crystal  symmetry  theory  remark  result
Ga3Al2P2Bi3  R3m, No. 160  DFT-PBEsol  -  volume 26.7 Å³/atom
Ba2BiNbO6  C2/m, No. 12  hybrid DFT (HSE06)  -  volume 15.6 Å³/atom
SnPbGe2Te6  P312, No. 149  hybrid DFT (HSE06)  -  density of states within about 0.2 eV of the Fermi level 0.186 states/eV per atom
Sc4HfZrN4  C2/m, No. 12  DFT (LDA)  doubtful: it includes the strain energy of another functional's geometry  formation energy -1.84 eV/atom
Sc5Y3N8  R-3m, No. 166  DFT (r2SCAN)  -  volume 12.6 Å³/atom
VMn3  Pm-3m  GW (G0W0 from PBE)  -  density of states within about 0.2 eV of the Fermi level 1.410 states/eV per atom; mean Fermi velocity 3.314 10⁵ m/s
CuAgHgI4  I-4, No. 82  hybrid DFT (HSE06)  -  highest zone-centre vibration of the computed cell 127.2 cm⁻¹; energy of mixing from Ag2HgI4 and Cu2HgI4 in the I-42m structure -0.223 meV/atom
NbRh2Zn  Fmmm, No. 69  hybrid DFT (HSE06)  -  density of states within about 0.4 eV of the Fermi level 0.288 states/eV per atom